First-principles data

- InB$_{3}$P$_{2}$As$_{2}$ (Amm2, #38), $\mathrm{Te_{As}}$ defect, 1 in every 18 substituted: BEEF-vdW average DOS within approximately ±0.4 eV of the Fermi level 0.124 states/eV per atom
- Pd3Ni (P63/mmc), (0001) surface, 6.6 Å film: PBEsol+DMFT largest lasting magnetic moment of any d shell in the paramagnetic regime 0.924 Bohr magnetons, largest instantaneous d-shell magnetic moment 1.047 Bohr magnetons
- Sn2PtSe2S4 (Cm): HSE06+D3 crystal density 5.742 g/cm³, mean distance to the closest neighbouring atom 2.485 Å, unit cell dimension a 13.66 Å, cell parameter along the b axis 3.657 Å, c-axis lattice parameter 8.641 Å, lattice angle β of the conventional cell 105.7 degrees
- NiTaO$_{4}$ (I4$_{1}$md, #109), (100) face, film thickness 9.8 Å: HSE06 calculated bandgap 1.52 eV
- NbIr$_{3}$ (Pm$\bar{3}$m, #221): LDA average DOS within approximately ±0.4 eV of the Fermi level 0.448 states/eV per atom
- InGa$_{5}$N$_{5}$Sb (P3m1, #156), $\mathrm{P_{N}}$ defect (site 3 of 5), 1 in every 15 substituted: r2SCAN+SOC average DOS within approximately ±0.4 eV of the Fermi level 0.118 states/eV per atom
- RbBS$_{3}$ (P2$_{1}$/c, #14), (001) face, film thickness 8.4 Å: HISS calculated minimum direct energy gap 4.008 eV
- Ba$_{3}$PbMg$_{2}$F$_{12}$ (Amm2, #38): SevenNet-0 (machine-learned potential) formation enthalpy -3.49 eV per atom
- Li$_{2}$CuAsS$_{4}$ (I$\bar{4}$2m, #121), $\mathrm{Sb_{S}}$ defect, 1 in every 20 substituted: HSE06 unit cell dimension a 5.333 Å, c-axis lattice parameter 11.15 Å, average nearest-neighbor distance at the 4-coordinate dopant site 2.662 Å, relative change in volume per atom 2.099 %
- Mg4Se3O (Pm-3m): LAK (remark: doubtful: the cell and its end members may not have kept one structure) MgO–MgSe mixing energy (Fm$\bar{3}$m endmembers as reference) 369.7 meV atom⁻¹
- AuSb (Pnma, #62), $\mathrm{In_{Sb}}$ defect, 1 in every 16 substituted: BEEF-vdW average DOS within approximately ±0.4 eV of the Fermi level 0.382 states/eV per atom
- perovskite-type CdGeO$_{3}$, $\mathrm{Ga_{Ge}}$ defect, 1 in every 8 substituted: DD-r2SCANH (remark: doubtful: the moment doesn't fit the electron count, so bands are partly filled on this k-mesh) calculated maximum bandgap in the neighbourhood of the Fermi energy 3.267 eV, calculated energy of the lowest unoccupied state relative to the highest occupied state 0.000 eV, total spin magnetic moment of the cell 0.750 Bohr magnetons, largest local magnetic moment (spin contribution) 0.095 Bohr magnetons
- potassium lithium lutetium antimonide (KLi2LuSb2) (P-3m1): PBEsol harmonic average of the effective mass of holes over crystal directions 0.358 m_0, G$_{VRH}$ 21.47 GPa, Young's modulus E in the Hill approximation 51.25 GPa, C$_{11}$ 75.17 GPa, C$_{12}$ 8.32 GPa
- Hf2PSe (R3m): PBEsol average DOS within approximately ±0.4 eV of the Fermi level 0.564 states/eV per atom
- YAlO$_{3}$, slab model of the (010) surface, around 11 Å in thickness, indices relative to the ordered structure's axes, outermost O exchanged for S: PBEsol calculated minimum direct energy gap 1.906 eV
- FeGe2, (100) film, about 9 Å thick, with Sn for the outermost Ge: r2SCAN (remark: doubtful) workfunction 4.28 eV
- Zr4CoPd (P4/mcc): PET-OMat-S (machine-learned potential) V/N 19.4 A^3/atom
- ZrMnZn4 (F-43m), neutral Mn-on-Zn antisite, 24-atom cell, from the pure elements: r2SCAN formation enthalpy -0.22 eV
- Co$_{2}$Pt (Pnma, #62), (100) face, film thickness 10.3 Å: HSE03 (remark: doubtful: it includes the strain energy of another functional's geometry) surface energy per unit area 1.92 J/m^2
- ZrNbCu2Si4 (P4mm), Sc substituting for Zr, 1 in 4: PBEsol average DOS within approximately ±0.4 eV of the Fermi level 0.258 states/eV per atom
- Cs2BeO2 (C2/m), (010) surface, 8.8 Å film: HSE06 calculated bandgap 2.81 eV
- Cu5Al4 (I4/mmm): PET-MAD-S 1.6 (machine-learned potential) C$_{44}$ 56.36 GPa, ν$_{H}$ 0.336, longitudinal sound velocity v$_{l}$ (polycrystalline) 5.232 km/s, v$_{t}$ (polycrystal) 2.602 km/s, Θ$_{D}$ (elastic) 369.8 K
- Gd$_{2}$O$_{3}$, slab model of the (0001) surface, roughly 12 Å in thickness, outermost O sites occupied by Se: PBEsol mean distance to the closest neighbouring atom 2.458 Å, vertical height h between the lowest and highest atoms 12.01 Å, distance from a substituent to the closest unsubstituted atom of the slab 2.698 Å
- Ni$_{3}$Al (Pmmn, #59), (001) face, film thickness 12.8 Å: LDA average DOS within approximately ±0.2 eV of the Fermi level 1.231 states/eV per atom
- Ti$_{3}$Cu$_{2}$Ga (P4/mmm, #123), (110) face, film thickness 7.9 Å: HSE12s average DOS within approximately ±0.2 eV of the Fermi level 0.854 states/eV per atom
- PdAu$_{3}$In (Cmcm, #63), (110) face, film thickness 8.0 Å: HSE06 calculated bandgap 0.00 eV
- TaCrAlC (P6$_{3}$mc, #186), (10$\bar{1}$0) face, film thickness 12.9 Å: r2SCAN mean distance to the closest neighbouring atom 2.190 Å, slab thickness between the outermost nuclei 11.91 Å, minimum distance between any two atoms 1.958 Å
- La$_{2}$NiSb (Pnma, #62), (010) face, film thickness 11.2 Å: PBEsol surface energy per unit area 1.14 J/m^2
- HfZrS$_{2}$Se$_{2}$ (Pm, #6), isolated sheet, 2 ML: HISS calculated minimum direct energy gap 1.750 eV, harmonic average of the effective mass of holes over crystal directions 0.241 m_0
- Ga$_{2}$Al$_{2}$N$_{3}$As (P1, #1), $\mathrm{Si_{As}}$ defect (next to 1 Al and 3 Ga), 1 in every 4 substituted: HSE12 average DOS within approximately ±0.4 eV of the Fermi level 0.032 states/eV per atom
- V$_{7}$Pt (Im$\bar{3}$m, #229), $\mathrm{Pd_{Pt}}$ defect, 1 in every 4 substituted: BEEF-vdW (remark: doubtful: it includes the strain energy of another functional's geometry) energy of substitution 1.28 eV
- K$_{3}$BP$_{2}$ (C2/c, #15), (110) face, film thickness 6.2 Å: HISS calculated minimum direct energy gap 2.169 eV